formula	symmetry	system	functional	remark	result
Al(CH2CHCH2)(CH3)2(ads) → Al(CH3)2(ads) + CH2CHCH2(ads) on mixed-terminated (Al/Co) CoAl(110)	-	-	harmonic transition-state theory on optB88-vdW//rev-vdW-DF2	the same calculation in rev-vdW-DF2 missed its lab check on barriers; a bond is so stretched that an adsorbate may be little more than its pieces; only an estimate, as no saddle converged	200 °C forward rate constant, log10(k/s⁻¹) 12.7; 300 °C forward rate constant, log10(k/s⁻¹) 12.8; 400 °C forward rate constant, log10(k/s⁻¹) 12.9
bare Cu(111)	-	C atom (in C2H5Zn; bonded to 2 H, C and Zn) of reacted ZnEt2 (split into C2H5Zn (on Cu) and C2H5 (on Cu)), coverage 0.67 per nm²	PBEsol ΔSCF on r2SCAN+rVV10 geometries	not checked against measurements; other products may be lower	core-level C 1s binding-energy shift (relative to C bonded to 2 H, C and Zn in gaseous ZnEt2, after adding the adsorbate-free surface's work function) -1.37 eV
cleavage of the Si–O bond by H3PO4 in water for the Si(OSiH3)(OH)F-OSiH3 cluster model of SiO2	-	3 further explicit waters, etchant at 1 mol/L, associative path	ωB97M-V/C-PCM//B3LYP-D4	this method missed its lab check; the change with temperature is unreliable	log10 of the per-bond transition state theory rate in s⁻¹ at 80 °C in 1 M etchant 2.3; log10 of the per-bond transition state theory rate in s⁻¹ at 160 °C in 1 M etchant 2.1
Si(100)-(2×1), with one OH and one H on each dimer, and every OH on the same side of the row	-	band of the skeletal bend at N bonded to two C and Hf (mixed with the skeletal bend at Hf bonded to three N and O; 2 modes per cell) at the reacting site after the step O-H* + Hf(NEtMe)4 → O-Hf(NEtMe)3* + HNEtMe, 1.2 nm² cell	PBEsol	the product may have lower forms	harmonic band position averaged over modes with intensities as weights 415 cm⁻¹
planar-constrained hexagonal h-AlN with 12.5% of the cations replaced by Zn and 4.17% by Mo	-	stress-free, one quasi-random Al40Zn6Mo2N48 cell	PBEsol	not checked against measurements	a-axis lattice parameter 3.318 Å; lattice parameter c 4.254 Å
clean ruthenium (0001) surface	-	bis(ethylcyclopentadienyl)ruthenium adsorbed on a full inhibitor layer of acetylacetone (enol) (bound by Hacac → C5H7O2* + ½ H2; 2.5 per nm²), less one molecule per cell,, 1.57 nm² cell	transition-state theory on r2SCAN+rVV10	not checked against measurements; with estimated vibrations	E_a(molecular desorption, 250 °C) in the Arrhenius rate law 1.01 eV; log10 of the pre-exponential for desorption of the adsorbed molecule without reaction, in s⁻¹, at 250 °C 18.2; common logarithm of k_des in s⁻¹ for the molecularly adsorbed species leaving intact at 150 °C 6.2; common logarithm of k_des in s⁻¹ for the molecularly adsorbed species leaving intact at 250 °C 8.5; common logarithm of k_des in s⁻¹ for the molecularly adsorbed species leaving intact at 350 °C 10.1
gas-phase dissociative ionization e⁻ + InH(OMe)2 → In(OMe)2 + H⁺ + 2 e⁻	-	-	B2GP-PLYP-D3(BJ)//ωB97X-D3(BJ)	not checked against measurements	0 K thermochemical limit for the reaction 16.35 eV
cubic strontium titanate	Pm-3m	Ni_i	HSE06	a lower state may be missing; a further charge may be stable; this method missed its lab check	maximum stable charge state, q_max 4 e; lowest stable charge state 0.00 e